First-principles data

According to DFT-r2SCAN, rhombohedral InCoF₆ (R3̄) (remark: doubtful: two programs disagree under PBEsol) has a length of lattice vector a of 5.106 Å.

According to DFT-PBEsol, ScIn2AlN4 (R3m) (+2% biaxial strain in the (0001) plane) has a length of lattice vector a of 3.222 Å, a length of lattice vector c of 30.58 Å, a mass per unit volume of 6.478 g cm⁻³, an average nearest-neighbor distance of 2.231 Å, a smallest first-neighbour distance of scandium of 2.238 Å and a maximum first-shell Sc–neighbour separation r_max of 2.247 Å.

According to HSE06+D3, orthorhombic fluorine (Fmmm) (remark: doubtful: two programs disagree under rVV10) has a length of lattice vector a of 3.285 Å, a unit-cell parameter b of 5.294 Å, a length of lattice vector c of 7.331 Å, an average nearest-neighbor distance of 1.389 Å, a smallest first-neighbour distance of fluorine of 1.389 Å and a maximum first-shell F–neighbour separation r_max of 1.389 Å.

According to DFT-r2SCAN, Ta2VCN2 (Ama2) has a length of lattice vector a of 5.681 Å, a unit-cell parameter b of 9.051 Å, a length of lattice vector c of 5.098 Å, a mass per unit volume of 11.48 g cm⁻³ and an average nearest-neighbor distance of 2.058 Å.